tetragonal Zr2TiGa2 (space group P4/mbm), (100) slab, film 7.0 angstroms in thickness / BEEF-vdW (remark: doubtful: it includes the strain energy of another functional's geometry) / surface energy per unit area 2.03 J m⁻²
monoclinic PtSn2 (space group P21/c), (010) slab, film 6.6 angstroms in thickness / PET-OMat-S (machine-learned potential) / surface energy per unit area 0.63 J m⁻²
cubic Zr4CuSe4S4 (space group F-43m), (001) slab, film 5.2 angstroms in thickness / r2SCAN+SOC (remark: doubtful: it includes the strain energy of another functional's geometry) / surface energy per unit area 0.52 J m⁻²
tetragonal PdZn3 (space group I4/mmm), (100) slab, film 5.7 angstroms in thickness / r²SCAN / surface energy per unit area 1.32 J m⁻²
tetragonal BaFe2Se4 (space group I4/m), (101) slab, film 8.6 angstroms in thickness / vdW-DF-cx (remark: not the ground state; doubtful: it includes the strain energy of another functional's geometry) / surface energy per unit area 0.93 J m⁻²
RbKAg2Te2 (space group P-3m1), (11-20) surface, 7.1 Å film / WC (remark: doubtful: it includes the strain energy of another functional's geometry) / surface energy per unit area 0.40 J m⁻²
tetragonal Zr2Pt2GaSb (space group I-42d), (110) slab, film 8.8 angstroms in thickness / GGA-PBEsol / surface energy per unit area 1.87 J m⁻²
monoclinic PdAuCu3 (space group C2/c), (001) slab, film 8.7 angstroms in thickness / WC (remark: doubtful: it includes the strain energy of another functional's geometry) / surface energy per unit area 1.71 J m⁻²